Calculated properties

[r2SCAN+rVV10] amorphous HfO2 with 6.7×10¹⁴ OH/cm², reaction O-H* + InCp → O-In* + CpH (InCp = (cyclopentadienyl)indium), 1.19 nm² surface unit cell (remark: one patch of a glass that a learned potential made): d_In-O (new bond, product state) = 2.24 Å